Simulation summary

Crystal; Symmetry; Case; Method; Remark; Result
the reaction chain-C6* → CCCCC* + C* on Mo(110); -; chain-C6: a chain of bare carbon atoms; rev-vdW-DF2; not checked against measurements; reaction energy E_rxn, non-interacting separate adsorbates -0.04 eV
otherwise clean Si(001)-2×1, with its top two layers of Ge; -; reaction H* + H* → H2(g) (recombinative desorption) at the two atoms of one dimer (Ge-H and Ge-H), 2.36 nm² cell; r2SCAN+rVV10; "other bonds change too; the surface rearranged as it relaxed"; "zero-point energy correction to the activation energy -0.11 eV; change in zero-point energy on reaction to the separated products -0.14 eV"
B20 RuSi; -; interstitial Cu (Cu_i), at the chemical-potential limit giving the lowest formation energy, Δμ(Cu) = 0 eV (elemental reference); r2SCAN with HSE06 band edges; "an unsure finite-size correction; a lower state may be missing; the defect may not keep this charge in a larger cell; not checked against measurements"; E_form at the VBM (q = -1) 4.46 eV
NbAs; I4_1md, #109; freestanding 0.81-nm-diameter nanowire oriented along the [100] direction, 10 atoms/cell, cell formula Nb5As5; PBEsol + non-self-consistent spin-orbit coupling on rescaled r2SCAN geometries; -; density of states at the Fermi level 0.246 states/(eV atom)